[DFT-PBE] tetragonal KNaInHg (P4/nmm, no. 129), in the unit cell of SrNaInHg: average nearest-neighbor distance = 3.372 Å, mean distance between the potassium site and the 14 closest atoms = 3.627 Å